Task: estimate the TPSSh result for MgCd3Hg2Te6 (space group P3m1) (+3.6% uniaxial strain along [1-100], other dimensions held).
Answer: calculated VBM–CBM gap 0.67 eV

Q: What does WC give for RbNbF3 (space group Pm-3m) (remark: doubtful: a missing or small moment may come from starting with too little spin, or none)?
A: The density of electronic states g(E) within roughly 0.4 eV on either side of the Fermi level is 0.973 states/eV per atom.

Q: What does vdW-DF-C09 give for ScCo2Sn (space group Fm-3m) (at 20 GPa)?
A: The net magnetic moment μ is 0.20 Bohr magnetons per atom.
Experimentally, ScCo2Sn (Fm-3m) at ambient pressure has a saturation moment per atom of 0.255 μB (at 4.2 or 5 K).

Q: What does r2SCAN give for HfCu (space group P4/nmm)?
A: The formation energy is -0.15 eV atom⁻¹.

Q: What does WC give for LaIn2BiTe4 (space group P2/m)?
A: The calculated VBM–CBM gap is 0.00 eV.

Task: estimate the WC result for Cd3Be3Se4Te2 (space group P3m1) (remark: doubtful: it includes the strain energy of another functional's geometry).
Answer: formation energy -0.47 eV atom⁻¹

Task: estimate the PET-MAD-S 1.6 (machine-learned potential) result for NbNiPt (space group C2/c) (+3% biaxial strain in the (001) plane).
Answer: strain energy 31.59 meV/atom and average in-plane normal stress (+ tensile, − compressive) 10.73 GPa

Task: estimate the r²SCAN+SOC result for ScHfAg4 (space group P4/mmm).
Answer: density of electronic states g(E) within roughly 0.2 eV on either side of the Fermi level 0.420 states/eV per atom

Q: What does PBEsol give for SrAu2Ge2 (space group I4/mmm)?
A: The density of electronic states g(E) within roughly 0.2 eV on either side of the Fermi level is 0.457 states/eV per atom, the directionally averaged bare plasma frequency is 6.182 eV, the bare in-plane plasma frequency ωp,ab is 6.923 eV, the direction-averaged ρλ is 11.33 10⁻¹⁶ Ω m², the in-plane ρ0 × λ (⊥ c) is 9.146 10⁻¹⁶ Ω m² and the (ρλ)_c is 21.65 10⁻¹⁶ Ω m².

Task: estimate the PBEsol result for ordered Hf0.5Ti0.5Fe2 (space group F-43m) (remark: doubtful).
Answer: volume 12.9 Å³/atom

Q: What does HSE06 give for Y2AuGe (space group Amm2)?
A: The volume is 23.8 Å³/atom.

Q: What does SevenNet-0 (machine-learned potential) give for Ga2NAs (space group P3m1) (+1.5% biaxial strain in the (11-20) plane)?
A: The lowest Γ-point phonon frequency excluding acoustic modes (imaginary reported as negative) is 42.32 cm-1.